Calculated properties

PtV4N3 (P63/mmc, No. 194) by r²SCAN -> heat of formation -1.04 eV atom⁻¹
BaFeTaO5 (R-3m) by r2SCAN+U -> heat of formation -2.84 eV atom⁻¹
CaY2S4 (P2/m) by r2SCAN+rVV10 -> heat of formation -2.41 eV atom⁻¹
ZnMo3O7 (R3, No. 146) by r²SCAN -> heat of formation -1.97 eV atom⁻¹
Li5Fe3Zr2Ti2O15 (C2/c, No. 15) by r²SCAN -> heat of formation -2.62 eV atom⁻¹
molybdenum(V) oxybromide (MoOBr3) (P42nm, No. 102) by r2SCAN+U+rVV10 -> heat of formation -0.96 eV atom⁻¹ [experiment: MoOBr3 (phase not stated): formation enthalpy -464 kJ/mol]
Ti2Zn3Si (P63/mmc, No. 194) by r²SCAN -> heat of formation -0.34 eV atom⁻¹
MgZrTe3 (Pnma, No. 62) by r2SCAN+rVV10 -> heat of formation -0.95 eV atom⁻¹
RuIrTeO6 (P21/c, No. 14) by r2SCAN+rVV10 -> heat of formation -1.00 eV atom⁻¹
ScPt2In (Fm-3m, No. 225) by r²SCAN -> heat of formation -1.01 eV atom⁻¹
FePd6Au (I41/amd, No. 141) by r²SCAN -> heat of formation -0.10 eV atom⁻¹
Ti2VSiP5 (Pmn21, No. 31) by r2SCAN+rVV10 -> heat of formation -0.82 eV atom⁻¹